DFT results

Compound & Symmetry & System & Theory & Remark & Work function [eV] \\
\hline
Al$_{5}$BaNiPt (100) surface & Imm2, No. 44 & slab thickness = 10.3 Å & mBEEF & - & 3.85 \\
AsPd$_{8}$Zn$_{2}$ (001) surface & Immm, No. 71 & slab thickness = 13.2 Å & DFT (PBEsol) & - & 5.05 \\
LaPt & - & (110)-oriented slab, ~13 Å thick, outermost La replaced by Sc & HISS & - & 3.95 \\
BaGePRh$_{2}$ & - & (100)-oriented slab, ~8 Å thick, outermost Rh replaced by Ru & DFT (PBEsol) & - & 4.06 \\
CuRhSe$_{4}$ (100) surface & P2/m, No. 10 & slab thickness = 19.2 Å & DFT-LDA & - & 5.92 \\
Ga$_{2}$In$_{3}$Mg$_{4}$ & - & (110)-oriented slab, thickness ≈ 8 Å, indices referred to the ordered cell, Cd substituted for the outermost In & HSE06 hybrid DFT & doubtful: this k-mesh is coarse for a metal & 3.84 \\
Ir$_{2}$MoTi$_{3}$ (100) surface & Cmmm, No. 65 & slab thickness = 10.9 Å & r2SCAN meta-GGA & - & 4.70 \\
La3PSe2 & C2/m & (010) surface, 19.1 Å film & r²SCAN+SOC & - & 2.43 \\
Sc2ZrN3 & Immm & (001) surface, 9.5 Å film & MS-B86bl & - & 1.91 \\
Ir$_{3}$Sn$_{2}$Ti$_{2}$ (11-20) surface & R3m, No. 160 & slab thickness = 11.0 Å & r²SCAN+SOC & - & 4.37 \\
AsRhS (100) surface & Pmn2$_{1}$, No. 31 & slab thickness = 9.1 Å & DFT-LDA & - & 5.29 \\
Hf3VSe6Te2 & Pm & sheet, 1 layer & HSE06+D3(BJ) & - & 5.97 \\
Sn$_{2}$Sr$_{5}$ (001) surface & C2/c, No. 15 & slab thickness = 12.6 Å & DFT (PBEsol) & - & 3.10 \\
CaInMg (001) surface & Pnma, No. 62 & slab thickness = 8.7 Å & DFT-LDA & - & 3.32 \\
MoN$_{4}$Nb$_{2}$Zr (11-20) surface & P3m1, No. 156 & slab thickness = 7.5 Å & HSE06 hybrid DFT & - & 3.87 \\
Co$_{2}$Ge$_{3}$ & - & (010)-oriented slab, ~10 Å thick & DFT-LDA & - & 4.44 \\
FeNi$_{3}$ (0001) surface & P6$_{3}$/mmc, No. 194 & slab thickness = 6.0 Å & DFT (PBEsol) & - & 5.21 \\
Cr$_{8}$W (110) surface & I4/mmm, No. 139 & slab thickness = 12.1 Å & WC & - & 4.66 \\
Al$_{4}$Ir$_{3}$Pt (110) surface & P4/mmm, No. 123 & slab thickness = 10.3 Å & HSE06 hybrid DFT & - & 5.08 \\
La3Ni2N3P2 & I4/mmm & (100) surface, 7.5 Å film & WC & - & 2.33 \\
TcP3 & Pnma & (010) surface, 7.7 Å film & rVV10 & - & 4.83 \\
MoZn3 & Pm-3m & (111) surface, 11.0 Å film & DFT (PBEsol) & - & 4.57 \\
NbS$_{2}$Te$_{2}$W & - & neutral tungsten vacancy in a sheet, 36-atom host supercell & HSE06 hybrid DFT & doubtful & 5.18 \\
Fe$_{4}$Ni$_{5}$ (100) surface & I4/mmm, No. 139 & slab thickness = 11.3 Å & DFT (PBEsol) & - & 4.50 \\